crystal & case & functional & remark & Hf 4f7/2 chemical shift referenced to the substrate's own Hf 4f7/2 line [eV] \\
\hline
hydroxylated (-111) face of monoclinic-phase HfO₂ bearing 2.3 terminal and 2.3 bridging OH groups per square nanometer & surface Hf atom (bonded to 6 O, and to N of the adsorbate; 1.5 Å below the adsorbate-free surface's top heavy atom) beside the adsorbed product of the step O-H* + SiH2(NEt2)2 → O-SiH2(NEt2)* + HNEt2, surface coverage 0.76 nm⁻² & PBEsol ΔSCF on r2SCAN+rVV10 geometries & its lab check passed, but had no case like this; the product may have lower forms; less sure for a transition metal in a compound & 0.18 \\